{"compound": "reaction Rh(cod)(Cp)* → Rh(cyclo[CH2CH2CHCHCH2CHCHCH])(Cp)* + H* on Rh(111) precovered with 7.6 O per nm²", "system": "1.57 nm² cell, cod: 1,5-cyclooctadiene", "method": "harmonic transition-state theory on RPBE//rev-vdW-DF2", "remark": "the layer rearranges into a higher form than its reference, and a lower one may exist; the search may have missed a lower arrangement of the layer; may be too fast, as any rise to the separated fragments isn't counted; the reactant is unbound in this method, so this means little", "log10 kf(200 °C) in s⁻¹": 7.5, "log10 kf(300 °C) in s⁻¹": 8.6, "log10 kf(400 °C) in s⁻¹": 9.3}